Task: estimate the r2SCAN+rVV10 result for Sc3CAs in #63.
Answer: magnetization M 0.00 μB per atom

Task: estimate the r2SCAN result for Y5Si3H in #193.
Answer: magnetization M 0.00 μB per atom

Q: What does r2SCAN+rVV10 give for Y4C5 in Pbam?
A: The magnetization M is 0.00 μB per atom.

Task: estimate the r2SCAN result for Ba2Ta5O9 in #123.
Answer: magnetization M 0.00 μB per atom

Q: What does r2SCAN give for TiW4 in #166?
A: The magnetization M is 0.00 μB per atom.

Q: What does r2SCAN give for LiInGe2O6 in #15?
A: The magnetization M is 0.00 μB per atom.

Task: estimate the r2SCAN+rVV10 result for MgCd2ZnTe4 in #82.
Answer: magnetization M 0.00 μB per atom

Q: What does r2SCAN+rVV10 give for K3NaMo2O8 in #15?
A: The magnetization M is 0.00 μB per atom.

Q: What does r2SCAN give for Li2SrSiSe4 in I-42m?
A: The magnetization M is 0.00 μB per atom.

Q: What does r2SCAN+U give for MgV4O10 in #2?
A: The magnetization M is 0.00 μB per atom.

Task: estimate the r2SCAN result for Mo2CrB2 in #127.
Answer: magnetization M 0.00 μB per atom

Q: What does revTPSS give for B2 ruthenium aluminide in #221?
A: The magnetization M is 0.00 μB per atom.

Task: estimate the r2SCAN result for lutetium nickel borocarbide in #139.
Answer: magnetization M 0.00 μB per atom

Task: estimate the HSE06 result for SrLaMgTaO6 in #4.
Answer: magnetization M 0.00 μB per atom

Q: What does r2SCAN+D4 give for LaZrRh in #129?
A: The magnetization M is 0.00 μB per atom.

Task: estimate the r2SCAN result for Fe5AlSi4 in #123.
Answer: magnetization M 0.00 μB per atom